Within r2SCAN+rVV10, Hg$_{7}$O$_{6}$F$_{2}$ (C2, #5) is found to have a magnetization M of 0.00 μ_B/atom.

rutile SnO2 (P42/mnm) was studied in r2SCAN+rVV10, where its magnetization M equals 0.00 μ_B/atom.

Ba$_{2}$MgMoO$_{6}$ (R-3m, #166) was studied in r2SCAN, where its magnetization M equals 0.00 μ_B/atom.

Within r2SCAN, Ti$_{2}$OTe$_{2}$ (I4/mmm, #139) is found to have a magnetization M of 0.00 μ_B/atom.

Within r2SCAN, TaNbCN (R3m) is found to have a magnetization M of 0.00 μ_B/atom.

Within PBE, Cs$_{4}$HfTe$_{4}$ (P-43m, #215) is found to have a magnetization M of 0.00 μ_B/atom.

TlInS$_{2}$ (Cmc2$_{1}$, #36) was studied in r2SCANh, where its magnetization M equals 0.00 μ_B/atom.

alpha-NiMoO$_{4}$ was studied in r2SCAN+U (remark: the magnetic order is undecided), where its magnetization M equals 0.00 μ_B/atom.

Sr$_{2}$LaInSe$_{4}$ (Cmmm, #65) was studied in r2SCAN+rVV10, where its magnetization M equals 0.00 μ_B/atom.

KNi$_{2}$P$_{2}$ (Cmcm, #63) was studied in r2SCAN+rVV10, where its magnetization M equals 0.00 μ_B/atom.

BiSiS$_{3}$ (Pc, #7) was studied in r2SCAN+rVV10, where its magnetization M equals 0.00 μ_B/atom.

ZnWMoO4 (Ima2) was studied in r2SCAN+U, where its magnetization M equals 0.00 μ_B/atom.

Within r2SCAN, ZrPS (P4/nmm) is found to have a magnetization M of 0.00 μ_B/atom.

CsTl$_{4}$F$_{5}$ (I4, #79) was studied in r2SCAN+rVV10, where its magnetization M equals 0.00 μ_B/atom.

CaCu$_{2}$Ga (R-3m, #166) was studied in r2SCAN, where its magnetization M equals 0.00 μ_B/atom.

KOH·2H2O (Pmm2) was studied in r2SCAN, where its magnetization M equals 0.00 μ_B/atom.

NaPt$_{3}$Pb$_{2}$ (P6$_{3}$/mmc, #194) was studied in r2SCAN+rVV10, where its magnetization M equals 0.00 μ_B/atom.

CeTi$_{2}$B$_{6}$ (P6/mmm, #191) was studied in PBE, where its magnetization M equals 0.00 μ_B/atom.

Within r2SCANh, CuCo3S4 (I-42m) is found to have a magnetization M of 0.25 μ_B/atom.

BiZnF6 (R-3) was studied in r2SCAN, where its magnetization M equals 0.00 μ_B/atom.

Within PBE, BaCrCl$_{4}$ (I4$_{1}$md, #109) is found to have a magnetization M of 0.67 μ_B/atom.

Nowotny phase Mo$_{5}$Si$_{3}$C was studied in r2SCAN, where its magnetization M equals 0.00 μ_B/atom.

Within r2SCAN+rVV10, Li$_{2}$BaEuSb$_{2}$ (P-3m1, #164) (remark: the magnetic order is undecided) is found to have a magnetization M of 1.17 μ_B/atom.

Within r2SCAN+U, Tl$_{2}$MnO$_{4}$ (Fd-3m, #227) is found to have a magnetization M of 0.00 μ_B/atom.